{"formula": "rutile GeO2", "sg": "P42/mnm", "case": "Cu on Ge's site, charge -2, spin 1/2, about C2h symmetry, nucleus: O with 2 Ge at 1.80 to 1.81 Å and 1 Cu at 2.00 Å, 2.0 Å from the atom with the most spin, mean of 2 alike", "xc": "HSE06", "remark": "the sign means little, as η is near 1", "quadrupolar coupling constant χ of oxygen-17 [MHz]": -7.20, "asymmetry parameter η": 0.92}
{"formula": "hafnon (hafnium(IV) silicate)", "case": "Cu substituting for Hf (Cu_Hf), charge 0, spin 3/2, about Cs symmetry, nucleus: O with 1 Si at 1.62 Å, 1 Cu at 2.18 Å and 1 Hf at 2.21 Å, 2.18 Å from the atom with the most spin, mean of 2 alike", "xc": "r2SCAN on HSE06 geometries", "remark": "a lower, rearranged state exists; the ground state is unsure", "quadrupolar coupling constant χ of oxygen-17 [MHz]": 3.65, "spin density integrated over the atom's Voronoi cell [electrons]": 0.084}
{"formula": "ferroelectric orthorhombic hafnium dioxide", "case": "Ti-N pair (Ti_Hf–N_O), charge 0, spin 1/2, on the O site with 3 Hf at a mean 2.10 Å, about C1 symmetry, nucleus: O with 3 Hf at 2.04 to 2.15 Å, 2.86 Å from the atom with the most spin", "xc": "r2SCAN on HSE06 geometries", "remark": "this charge is never the stable one; the electron may be partly the host's own", "quadrupolar coupling constant χ of oxygen-17 [MHz]": 1.90, "spin density integrated over the atom's Voronoi cell [electrons]": 0.018}
{"formula": "ZrSiO4", "sg": "I41/amd", "case": "N on O's site next to P on Si's site, charge +1, spin 1/2, about Cs symmetry, nucleus: O with 1 Si at 1.63 Å and 2 Zr at 2.12 to 2.32 Å, 2.82 Å from the atom with the most spin, mean of 2 alike", "xc": "PBEsol on HSE06 geometries", "remark": "the sign means little, as η is near 1", "quadrupolar coupling constant χ of oxygen-17 [MHz]": -2.39}
{"formula": "beta-gallia", "case": "vacancy-Be pair (V_O–Be_Ga), charge 0, spin 1/2, on the Ga site with 4 O at a mean 1.84 Å and the O site with 3 Ga at a mean 1.91 Å, about Cs symmetry, nucleus: O with 4 Ga at 1.87 to 2.11 Å, 2.01 Å from the atom with the most spin, mean of 2 alike", "xc": "r2SCAN on HSE06 geometries", "remark": "this charge is never the stable one", "quadrupolar coupling constant χ of oxygen-17 [MHz]": -2.08, "spin density integrated over the atom's Voronoi cell [electrons]": 0.040}
{"formula": "ordered Hf0.5Zr0.5O2", "sg": "Pc", "case": "vacancy-Si pair (V_O–Si_Hf), polar orthorhombic phase, Hf and Zr in alternate (001) planes, charge -1, spin 1/2, on the O site with 2 Hf and 1 Zr at a mean 2.11 Å, about C1 symmetry, nucleus: O with 2 Zr at 2.07 to 2.12 Å and 1 Hf at 2.13 Å, 2.77 Å from the atom with the most spin", "xc": "HSE06", "remark": "the sign means little, as η is near 1", "quadrupolar coupling constant χ of oxygen-17 [MHz]": -1.33, "asymmetry parameter η": 0.99}
{"formula": "alpha-aluminium oxide", "sg": "R-3c", "case": "La-C pair (La_Al–C_O), charge -1, spin 1/2, about C1 symmetry, nucleus: O with 3 Al at 1.80 to 1.93 Å and 1 La at 2.19 Å, 4.26 Å from the atom with the most spin", "xc": "r2SCAN on HSE06 geometries", "quadrupolar coupling constant χ of oxygen-17 [MHz]": 3.52, "spin density integrated over the atom's Voronoi cell [electrons]": 0.015}
{"formula": "m-zirconium oxide", "case": "Au substituting for Zr (Au_Zr), charge +2, spin 1/2, about C1 symmetry, nucleus: O with 3 Zr at 2.07 to 2.13 Å, 2.66 Å from the atom with the most spin", "xc": "PBEsol on HSE06 geometries", "remark": "the sign means little, as η is near 1", "quadrupolar coupling constant χ of oxygen-17 [MHz]": -1.24}
{"formula": "periclase (magnesium monoxide)", "case": "N-Ga pair (N_O–Ga_Mg), charge +1, spin 1/2, about C2v symmetry, nucleus: O with 6 Mg at 2.08 to 2.11 Å, 3.04 Å from the atom with the most spin, mean of 4 alike", "xc": "r2SCAN on HSE06 geometries", "quadrupolar coupling constant χ of oxygen-17 [MHz]": 0.15, "spin density integrated over the atom's Voronoi cell [electrons]": 0.007}
{"formula": "cubic yttrium(III) oxide", "sg": "Ia-3", "case": "O-O pair (O_i–O_i), charge +1, spin 1/2, about C1 symmetry, nucleus: O with 4 Y at 2.27 to 2.32 Å, 2.68 Å from the atom with the most spin", "xc": "r2SCAN on HSE06 geometries", "quadrupolar coupling constant χ of oxygen-17 [MHz]": -0.94, "spin density integrated over the atom's Voronoi cell [electrons]": 0.046}
{"formula": "A-type lanthanum(III) oxide", "case": "Si-Ge pair (Si_La–Ge_La), charge +1, spin 1/2, about C1 symmetry, nucleus: O with 5 La at 2.42 to 2.81 Å, 3.3 Å from the atom with the most spin, mean of 2 alike", "xc": "r2SCAN on HSE06 geometries", "remark": "this charge is never the stable one", "quadrupolar coupling constant χ of oxygen-17 [MHz]": 1.06, "spin density integrated over the atom's Voronoi cell [electrons]": 0.033}